Calculated properties

At the r²SCAN+D3(BJ) level, the (001) face of orthorhombic CaBi2 (Cmcm) (slab thickness = 6.8 Å) shows a density of states within about 0.2 eV of the Fermi level of 0.895 states/eV per atom.
According to r²SCAN, the (010) face of orthorhombic ordered NiGe0.5Si0.5 (Pmc21) (slab thickness = 5.7 Å) has a density of states within about 0.2 eV of the Fermi level of 0.601 states/eV per atom.
According to GGA-PBE, a (10-10) slab of niobium nitride (~8 Å thick, outermost Nb replaced by Hf) has a density of states within about 0.2 eV of the Fermi level of 0.375 states/eV per atom.
At the GGA-PBEsol level, the (110) surface of CoCuAl (F-43m) (3.9 Å film) shows a density of states within about 0.2 eV of the Fermi level of 0.974 states/eV per atom, a spin polarisation near the Fermi level of -52.36 % and a largest spin moment on one atom of 0.738 μB.
According to GGA-PBEsol, the (0001) surface of AgMg3 (P63/mmc) (12.2 Å film) (remark: doubtful) has a density of states within about 0.2 eV of the Fermi level of 0.410 states/eV per atom.
According to r²SCAN, the (100) face of tetragonal SrAgNiAs2 (I-4m2) (slab thickness = 6.4 Å) has a density of states within about 0.2 eV of the Fermi level of 0.479 states/eV per atom.
At the GGA-PBE level, the (10-10) surface of Hf3CN2 (P-3m1) (5.5 Å film) shows a density of states within about 0.2 eV of the Fermi level of 0.492 states/eV per atom.
At the LDA level, the (001) face of orthorhombic dicalcium cuprate (Immm) (slab thickness = 12.0 Å) (remark: doubtful) shows a density of states within about 0.2 eV of the Fermi level of 0.107 states/eV per atom.
According to LDA, the (001) face of monoclinic Al2Cu (P2/m) (slab thickness = 13.1 Å) has a density of states within about 0.2 eV of the Fermi level of 0.373 states/eV per atom.
According to GGA-PBE, a (110) slab of PtGa (~10 Å thick, outermost Ga replaced by Mg) has a density of states within about 0.2 eV of the Fermi level of 0.370 states/eV per atom.
At the r²SCAN level, WMo (Cmmm) shows a density of states within about 0.2 eV of the Fermi level of 0.483 states/eV per atom and a mean Fermi velocity of 7.997 10⁵ m/s.
At the GGA-PBEsol level, the (001) face of rock-salt scandium antimonide (Fm-3m) (slab thickness = 14.7 Å) shows a density of states within about 0.2 eV of the Fermi level of 0.187 states/eV per atom.
At the GGA-PBEsol level, the (100) face of orthorhombic Co2NiSi6 (Immm) (slab thickness = 3.8 Å) shows a density of states within about 0.2 eV of the Fermi level of 0.517 states/eV per atom.
According to LDA, the (100) face of monoclinic RuIr5 (C2/m) (slab thickness = 4.4 Å) has a density of states within about 0.2 eV of the Fermi level of 1.347 states/eV per atom.
According to PBE+D3(BJ), L12 AuCu3 (Pm-3m) has a density of states within about 0.2 eV of the Fermi level of 0.274 states/eV per atom.
At the LDA level, the (10-10) surface of alpha-NiS (P63/mmc) (11.8 Å film) shows a density of states within about 0.2 eV of the Fermi level of 0.698 states/eV per atom.
At the GGA-PBEsol level, the (111) face of L12 TiPt3 (slab thickness = 6.8 Å) shows a density of states within about 0.2 eV of the Fermi level of 0.687 states/eV per atom.
At the vdW-DF2 level, the (100) surface of CoCuGe2 (Pmn21) (8.7 Å film) shows a density of states within about 0.2 eV of the Fermi level of 0.619 states/eV per atom.
According to GGA-PBEsol, the (010) face of orthorhombic NbMo5 (Cmmm) (slab thickness = 4.5 Å) has a density of states within about 0.2 eV of the Fermi level of 1.047 states/eV per atom.
According to GGA-PBEsol, a (001) film of SrSnP (about 9 Å thick (on the ordered crystal's own axes), with Si for the outermost Sn) has a density of states within about 0.2 eV of the Fermi level of 0.537 states/eV per atom.
According to WC, the (110) surface of L10 AuCu (P4/mmm) (10.0 Å film) (remark: doubtful) has a density of states within about 0.2 eV of the Fermi level of 0.369 states/eV per atom.
According to GGA-PBEsol, a (010) film of TaW (about 9 Å thick ({110} on the underlying cubic axes), with Nb for the outermost Ta) has a density of states within about 0.2 eV of the Fermi level of 0.768 states/eV per atom.
At the GGA-PBE level, the (10-10) face of hexagonal Ta2WN3 (P-62m) (slab thickness = 13.4 Å) shows a density of states within about 0.2 eV of the Fermi level of 0.383 states/eV per atom.
At the r²SCAN+SOC level, the (100) surface of W3Ge2Si4 (C2/m) (11.9 Å film) shows a density of states within about 0.2 eV of the Fermi level of 0.325 states/eV per atom.